α-cristobalite SiO2(101) with 2.4 OSiMe3 and 2.4 OH per nm², S atom (bonded to O of the surface; accepting 2 H bonds from O) of adsorbed atomic S, coverage 0.61 per nm²
functional: PBEsol ΔSCF on r2SCAN+rVV10 geometries
remark: not checked against measurements; one of several forms of this termination; at best metastable, as a reacted form is lower; less sure, as electrons probably drifted into a level that the hole pulls down
S 2p3/2 XPS peak shift in binding energy, referenced to S with 2 bonded H neighbours in H2S vapour: -2.48 eV

clean (-111)-oriented monoclinic HfO2 surface, S atom (in ClOS; bonded to O and Cl, and to O of the surface) of reacted SOCl2 (split into ClOS (on Hf and O) and Cl (on Hf)), adsorption density 0.76 nm⁻²
functional: PBEsol ΔSCF on r2SCAN+rVV10 geometries
remark: not checked against measurements; other products may be lower; less sure, as electrons probably drifted into a level that the hole pulls down
S 2p3/2 BE relative to that of S coordinated to O and 2 Cl in SOCl2 vapor: -1.84 eV